r²SCAN gives ZrCuSiAs-type ZnLaAsO (evaluated at temperature T = 600 K) a frequency below which phonons contribute 50% of κ_L in 100 nm grains of 73 cm^-1 and a frequency below which phonons contribute 90% of κ_L in 100 nm grains of 351 cm^-1.
r²SCAN predicts that PtCuO2 (No. 53) (evaluated at temperature T = 600 K) has a frequency below which phonons contribute 50% of κ_L in 100 nm grains of 81 cm^-1 and a frequency below which phonons contribute 90% of κ_L in 100 nm grains of 190 cm^-1.
r²SCAN gives Sr3Mo2N6 (Imm2) (at 300 K) a frequency below which phonons contribute 50% of κ_L in 100 nm grains of 79 cm^-1 and a frequency below which phonons contribute 90% of κ_L in 100 nm grains of 314 cm^-1.
r²SCAN gives Gd2Si2O7 (P21/c) (at 300 K) a frequency below which phonons contribute 50% of κ_L in 100 nm grains of 70 cm^-1 and a frequency below which phonons contribute 90% of κ_L in 100 nm grains of 311 cm^-1.
r²SCAN gives Sc2ZnGeO6 (No. 146) (evaluated at temperature T = 600 K) a frequency below which phonons contribute 50% of κ_L in 100 nm grains of 76 cm^-1 and a frequency below which phonons contribute 90% of κ_L in 100 nm grains of 280 cm^-1.
r²SCAN+rVV10 predicts that InBa3S4Cl (No. 140) (evaluated at temperature T = 300 K) has a frequency below which phonons contribute 50% of κ_L in 100 nm grains of 42 cm^-1 and a frequency below which phonons contribute 90% of κ_L in 100 nm grains of 150 cm^-1.
r²SCAN+U gives FeMnSiO4 (No. 62) (evaluated at temperature T = 300 K) a frequency below which phonons contribute 50% of κ_L in 100 nm grains of 86 cm^-1 and a frequency below which phonons contribute 90% of κ_L in 100 nm grains of 245 cm^-1.
r²SCAN+rVV10 gives NbAg3S4 (No. 215) (evaluated at temperature T = 300 K) a frequency below which phonons contribute 50% of κ_L in 100 nm grains of 25 cm^-1 and a frequency below which phonons contribute 90% of κ_L in 100 nm grains of 53 cm^-1.
r²SCAN+U gives Fe4Sr2Ba2O11 (No. 65) (evaluated at temperature T = 300 K) a frequency below which phonons contribute 50% of κ_L in 100 nm grains of 85 cm^-1 and a frequency below which phonons contribute 90% of κ_L in 100 nm grains of 339 cm^-1.
r²SCAN predicts that SbB3O6 (C2) (at 300 K) has a frequency below which phonons contribute 50% of κ_L in 100 nm grains of 81 cm^-1 and a frequency below which phonons contribute 90% of κ_L in 100 nm grains of 558 cm^-1.
r²SCAN gives BaSi2P2 (No. 105) (evaluated at temperature T = 600 K) a frequency below which phonons contribute 50% of κ_L in 100 nm grains of 47 cm^-1 and a frequency below which phonons contribute 90% of κ_L in 100 nm grains of 191 cm^-1.
r²SCAN gives MnLaOSe2 (No. 12) (evaluated at temperature T = 600 K) a frequency below which phonons contribute 50% of κ_L in 100 nm grains of 65 cm^-1 and a frequency below which phonons contribute 90% of κ_L in 100 nm grains of 136 cm^-1.
r²SCAN gives Pt2CaSr7O12 (No. 155) (evaluated at temperature T = 300 K) a frequency below which phonons contribute 50% of κ_L in 100 nm grains of 73 cm^-1 and a frequency below which phonons contribute 90% of κ_L in 100 nm grains of 153 cm^-1.
r²SCAN gives W2ZnCuO8 (No. 1) (evaluated at temperature T = 300 K) a frequency below which phonons contribute 50% of κ_L in 100 nm grains of 68 cm^-1 and a frequency below which phonons contribute 90% of κ_L in 100 nm grains of 313 cm^-1.
r²SCAN predicts that VCuF6 (No. 2) (evaluated at temperature T = 300 K) has a frequency below which phonons contribute 50% of κ_L in 100 nm grains of 73 cm^-1 and a frequency below which phonons contribute 90% of κ_L in 100 nm grains of 356 cm^-1.
r²SCAN+rVV10 predicts that CdSnSbP (I212121) (at 300 K) has a frequency below which phonons contribute 50% of κ_L in 100 nm grains of 41 cm^-1 and a frequency below which phonons contribute 90% of κ_L in 100 nm grains of 101 cm^-1.
r²SCAN+rVV10 predicts that SnKSb (No. 186) (evaluated at temperature T = 600 K) has a frequency below which phonons contribute 50% of κ_L in 100 nm grains of 37 cm^-1 and a frequency below which phonons contribute 90% of κ_L in 100 nm grains of 64 cm^-1.
r²SCAN gives Hf2NiS4 (No. 8) (evaluated at temperature T = 300 K) a frequency below which phonons contribute 50% of κ_L in 100 nm grains of 60 cm^-1 and a frequency below which phonons contribute 90% of κ_L in 100 nm grains of 111 cm^-1.
r²SCAN predicts that TaHfO3N (No. 4) (evaluated at temperature T = 600 K) has a frequency below which phonons contribute 50% of κ_L in 100 nm grains of 92 cm^-1 and a frequency below which phonons contribute 90% of κ_L in 100 nm grains of 324 cm^-1.
r²SCAN predicts that monoclinic sodium antimony disulfide (No. 15) (evaluated at temperature T = 300 K) has a frequency below which phonons contribute 50% of κ_L in 100 nm grains of 44 cm^-1 and a frequency below which phonons contribute 90% of κ_L in 100 nm grains of 193 cm^-1.
r²SCAN predicts that CuGa2AsSe2 (I-4m2) (at 300 K) has a frequency below which phonons contribute 50% of κ_L in 100 nm grains of 65 cm^-1 and a frequency below which phonons contribute 90% of κ_L in 100 nm grains of 113 cm^-1.
r²SCAN+rVV10 predicts that BaS2 (barium disulfide) (No. 140) (evaluated at temperature T = 300 K) has a frequency below which phonons contribute 50% of κ_L in 100 nm grains of 61 cm^-1 and a frequency below which phonons contribute 90% of κ_L in 100 nm grains of 112 cm^-1.
r²SCAN+U predicts that CoCrO4 (cobalt(II) chromate) (No. 63) (evaluated at temperature T = 300 K) has a frequency below which phonons contribute 50% of κ_L in 100 nm grains of 97 cm^-1 and a frequency below which phonons contribute 90% of κ_L in 100 nm grains of 211 cm^-1.
r²SCAN+rVV10 predicts that MoW3Se4S4 (No. 156) (evaluated at temperature T = 300 K) has a frequency below which phonons contribute 50% of κ_L in 100 nm grains of 100 cm^-1 and a frequency below which phonons contribute 90% of κ_L in 100 nm grains of 144 cm^-1.
r²SCAN+rVV10 gives TiSb3S8 (No. 166) (evaluated at temperature T = 300 K) a frequency below which phonons contribute 50% of κ_L in 100 nm grains of 52 cm^-1 and a frequency below which phonons contribute 90% of κ_L in 100 nm grains of 145 cm^-1.
r²SCAN predicts that VCu3Te2Se2 (No. 35) (evaluated at temperature T = 600 K) has a frequency below which phonons contribute 50% of κ_L in 100 nm grains of 41 cm^-1 and a frequency below which phonons contribute 90% of κ_L in 100 nm grains of 79 cm^-1.
r²SCAN+U gives Cr8Fe3MgO16 (No. 115) (evaluated at temperature T = 600 K) a frequency below which phonons contribute 50% of κ_L in 100 nm grains of 88 cm^-1 and a frequency below which phonons contribute 90% of κ_L in 100 nm grains of 264 cm^-1.
r²SCAN+rVV10 gives SnMgK2Te4 (No. 121) (evaluated at temperature T = 300 K) a frequency below which phonons contribute 50% of κ_L in 100 nm grains of 37 cm^-1 and a frequency below which phonons contribute 90% of κ_L in 100 nm grains of 92 cm^-1.
r²SCAN gives Ag2W2O7 (silver ditungstate) (No. 2) (evaluated at temperature T = 300 K) a frequency below which phonons contribute 50% of κ_L in 100 nm grains of 45 cm^-1 and a frequency below which phonons contribute 90% of κ_L in 100 nm grains of 549 cm^-1.
r²SCAN+rVV10 predicts that Ca3SrSe4 (No. 65) (evaluated at temperature T = 300 K) has a frequency below which phonons contribute 50% of κ_L in 100 nm grains of 84 cm^-1 and a frequency below which phonons contribute 90% of κ_L in 100 nm grains of 140 cm^-1.
r²SCAN predicts that Ca2BO3Cl (No. 14) (evaluated at temperature T = 600 K) has a frequency below which phonons contribute 50% of κ_L in 100 nm grains of 76 cm^-1 and a frequency below which phonons contribute 90% of κ_L in 100 nm grains of 199 cm^-1.
r²SCAN gives Bi2NdO4I (No. 123) (evaluated at temperature T = 300 K) a frequency below which phonons contribute 50% of κ_L in 100 nm grains of 70 cm^-1 and a frequency below which phonons contribute 90% of κ_L in 100 nm grains of 288 cm^-1.